With r2SCAN, we obtain for the (114) surface of Sr2CdS2F2 in P42/nmc a surface energy of 0.67 J/m².
With r2SCAN+D4, we obtain for LiC32O4N2H33(001) surface in No. 1 a surface energy of 0.19 J/m².
With r2SCAN, we obtain for Zn3Pt(100) surface in No. 8 a surface energy of 1.28 J/m².
Calculations on MoSi2P4(0001) surface in No. 160 with r2SCAN yield a surface energy of 0.03 J/m².